Q: What does LDA give for LuAlCO [P63mc]?
A: The calculated smallest direct gap is 2.202 eV.

Task: estimate the LAK result for Pb5SnS5Te [P3m1] (-1% biaxial strain in the (11-20) plane).
Answer: calculated smallest direct gap 0.703 eV

Q: What does TPSSh give for Li2LaBiTe4 [P2/m]?
A: The calculated smallest direct gap is 1.942 eV.

Q: What does HSE give for Ti2Pt2GeSi [P-4m2] (+2.4% (001) biaxial strain, out-of-plane dimension fixed)?
A: The calculated smallest direct gap is 1.541 eV.